With r²SCAN+rVV10, we obtain for chalcopyrite ZnSnAs2 (space group I-42d) an a-axis length of 5.840 Å and a c-axis length of 11.715 Å. In experiments on it, a = 5.851, c = 11.704 Å (chalcopyrite, 298 K).
Calculations on trippkeite copper(II) metaarsenite with AM05 yield an a-axis length of 9.006 Å and a c-axis length of 5.584 Å. Measurements on CuAs2O4 (P42/mbc) find a = 8.59, c = 5.57 Å (trippkeite, single crystal, X-ray diffraction).